PET-MAD-S 1.6 (machine-learned potential) gives CsNa₂Bi (space group Pmmn) (remark: without LO-TO splitting) a maximum zone-center phonon frequency (no LO-TO splitting) of 174 1/cm.
PBEsol predicts that Pt₇Si (space group Fm-3m) has a formation energy from the elements of -0.19 eV per atom.
r2SCAN predicts that RhGa (space group P2₁3) (+2% biaxial strain in (001), no Poisson relaxation) has a ⟨dNN⟩ of 2.539 Å, a d_min(Ga–first shell) of 2.539 Å and a longest Ga–neighbour distance in the first coordination sphere of 3.046 Å.
TASK predicts that C8H6S2 (space group P21/c) (remark: doubtful) has an electron effective mass m* of 3.19 m_0.
r2SCAN gives MgCd₃Se₃Te (space group P3m1) an electron effective mass m* of 0.12 m_0.
PBEsol gives Nb₄FeIr₃ (space group I4/mmm) a lowest q = 0 optical phonon frequency ν_opt (minus sign if imaginary) of 91.92 1/cm.
MACE-MPA-0 (machine-learned potential) predicts that Ti₄CuAl₅ (space group P4/mmm) has an elastic stiffness c44 of 106.0 GPa, a Poisson's ratio (Voigt–Reuss–Hill average) of 0.277, a longitudinal sound speed in the polycrystalline material of 7.202 km s⁻¹, a transverse acoustic velocity vT in polycrystalline form of 4.000 km s⁻¹ and a Debye characteristic temperature from elastic data of 531.8 K.
rigid-ion Morse (force field) predicts that GeSiO₄ (space group Cmmm) has a V/N of 8.9 Å³ per atom.